Computed values

When CoW2TiB3 (130) (Cmcm, No. 63) (spin-paired calculation) is calculated with r2SCAN meta-GGA, the electron work function is 4.75 eV. When Bi2GeSe4 (R-3m, No. 166) is calculated with r2SCAN+rVV10, the K_0 is 38 GPa. When In2SiTe5 (Cmc21, No. 36) is calculated with r2SCAN+rVV10, the computed E_g (direct) is 1.21 eV. We ran r2SCAN meta-GGA on Al2Co4TaSc (P4/mmm, No. 123) and found that its net magnetic moment μ is 0.00 μ_B/atom. We ran r2SCAN+DMFT on the frontier bands at 600 K, paramagnetic on MoLiO3 (R3c, No. 161) (bands: r2scan, kelvin: 600) and found that its computed electronic gap of the paramagnetic phase from dynamical mean-field theory applied to the frontier bands is 0.0 eV, its effective mass enhancement m*/m_b (DFT+DMFT, frontier-band model) is 1.4, its electronic specific heat coefficient per formula unit (frontier-band DMFT) is 4.8 mJ/(mol K²) and its screened local moment along a single axis in paramagnetic frontier-band DMFT is 0.2 Bohr magnetons. We ran r2SCAN meta-GGA on Hf2B (P-3m1, No. 164) and found that its atomic volume is 16.3 Å³/atom. When BiAsS3 (P1, No. 1) is calculated with r2SCAN+rVV10, the calculated density is 5.13 g/cc, the signed distance to the hull of all other phases (positive above) is 15 meV atom⁻¹ and the cohesive energy (E_coh) is 3.27 eV atom⁻¹. We ran optB86b-vdW on 1T-NbS2 (P-3m1) and found that its net magnetic moment μ is 0.00 μ_B/atom. When strontia (P63/mmc, No. 194) is calculated with diffusion Monte Carlo on cohesion (with LDA's fixed nodes), the E_coh (DMC) is 5.09 eV atom⁻¹. Measurements on SrO (Fm-3m) find a cohesive energy of 5.2 eV per atom (atomization enthalpy at 298 K, from measured heats, thermochemical cycle). When Ga5Si (P2/m) is calculated with r2SCAN meta-GGA, the net magnetic moment μ is 0.00 μ_B/atom. When WSiB (P63mc, No. 186) is calculated with r2SCAN meta-GGA, the computed electronic band gap is 0.00 eV. We ran diffusion Monte Carlo on cohesion (with LDA's fixed nodes) on magnesium orthotellurate (R3, No. 146) and found that its E_coh (DMC) is 4.59 eV atom⁻¹. We ran r2SCAN meta-GGA on Na4SiTe4 (100) (P-43m, No. 215) and found that its surface energy is 0.08 J/m². When Zn2Ba3O5 (C2, No. 5) is calculated with r2SCAN meta-GGA, the atomic volume is 17.7 Å³/atom. When the (001) surface of AuRe3Se4 (P-1) is calculated with r2SCAN+rVV10, the surface energy is 0.48 J/m². We ran r2SCAN+U on Co3Bi4IO14 (Cm, No. 8) and found that its modulus of elasticity in shear is 42 GPa and its elastic modulus is 111 GPa. When Mn3BaSe4 (Ama2, No. 40) is calculated with r2SCAN meta-GGA, the net magnetic moment μ is 0.00 μ_B/atom. When Y12Cu11WO28 (P1) is calculated with r2SCAN+U (remark: the magnetic order is undecided), the maximum local magnetic moment is 0.67 Bohr magnetons, the net magnetization is 0.02 T and the ferromagnetic stabilization energy relative to the lowest competing magnetic order is -30 meV per magnetic atom. We ran r2SCAN+rVV10 on HgLu2SiO6 (P21/c, No. 14) and found that its net magnetic moment μ is 0.00 μ_B/atom. We ran r2SCAN meta-GGA on MnFe2Ru (P4/mmm) and found that its modulus of elasticity in shear is 86 GPa and its elastic modulus is 221 GPa. When LiCd2AuS4 (Cmmm) is calculated with r2SCAN meta-GGA, the net magnetic moment μ is 0.00 μ_B/atom. When Ti2MnFe3 (R-3m) (double counting: fixed, kelvin: 600) is calculated with r2SCAN+DMFT at 600 K with a fixed double counting, paramagnetic, the energy gap from paramagnetic DMFT is 0.0 eV. When AlYSiTe (P3m1, No. 156) is calculated with r2SCAN+rVV10, the calculated density is 4.35 g/cc, the signed distance to the hull of all other phases (positive above) is 96 meV atom⁻¹ and the cohesive energy (E_coh) is 4.63 eV atom⁻¹. We ran r2SCAN meta-GGA on IrBa2HO3 (Immm, No. 71) and found that its atomic volume is 14.9 Å³/atom.